Computed values

## ZrN in Fm-3m, under a constant hydrostatic pressure of 8 GPa, in tension along [111], other stresses relaxed, stress and strain counted from the hydrostatic state
r2SCAN meta-GGA results
remark: not checked against measurements; approximate; only a few wavevectors were tested
critical true stress σ_c (phonon instability occurs first): 69.2 GPa
tensile engineering strain at first instability: 21.0 %

## molybdenum phosphide (MoP) in P-6m2, WC-type, (0001)[2-1-10] shear, other stress components relaxed
r2SCAN meta-GGA results
remark: not checked against measurements; approximate; only a few wavevectors were tested
ideal strength (true stress, limited by elastic instability): 26.2 GPa
engineering shear strain at the onset of instability: 21.2 %

## Ru in Fm-3m, under a constant hydrostatic tension of 2 GPa, in tension along [100], other stresses relaxed, stress and strain counted from the hydrostatic state
r2SCAN meta-GGA results
remark: not checked against measurements; approximate; only a few wavevectors were tested
critical true stress σ_c (phonon instability occurs first): 21.6 GPa
tensile engineering strain at first instability: 6.8 %

## table salt (NaCl) in Fm-3m, under (111)[11-2] shear, all other stress components relaxed
r2SCAN meta-GGA results
remark: not checked against measurements; approximate; only a few wavevectors were tested
critical true stress σ_c (phonon instability occurs first): 4.35 GPa
engineering shear strain at the onset of instability: 25.4 %